Simulation summary

amorphous In-Ga-Zn oxide (In:Ga:Zn = 5:1:6), O atom (bonded to 3 In and 1 Zn; 3.53 Å from the defect) at an O vacancy with one H 2.7 Å away (charge -1; as H on metal; the missing O was bonded to 1 In, 1 Ga and 1 Zn; the metals nearest to the vacant site are Ga at 1.6 Å, Zn at 1.7 Å, In at 2.3 Å, Zn at 3.2 Å and Zn at 3.7 Å)
functional: LAK on r²SCAN geometries
remark: such values missed their lab check; a learned potential made the glass; it may ionize in a larger cell; metals trap two of the electrons, and in HSE06 such forms are almost never as stable as charge +1
¹⁷O NMR quadrupolar coupling parameter C_Q: 2.93 MHz